crystal & system & method & bond distance of the new H-Si bond in the product state [Å] \\
\hline
chlorine-terminated Si(001)-2×1 surface, in-plane strain +3.0% (positive = tensile) & reaction GeH4(g) + Cl* → H* + GeH3Cl(g) (exchange with a surface group; the two bonds swap partners) at a surface Si atom, lateral cell area of 2.51 nm² & r2SCAN+rVV10 & 1.49 \\